Simulation summary

Calculations on orthorhombic Zr<sub>3</sub>Ge<sub>4</sub> (Cmcm) (biaxial ε<sub>∥</sub> = -1%, (100) plane) with r2SCAN yield a density of states within about 0.4 eV of the Fermi level of 0.393 states/eV per atom, an energy relative to the unstrained cell of 2.640 meV/atom and a mean in-plane stress, positive in tension of -2.176 GPa.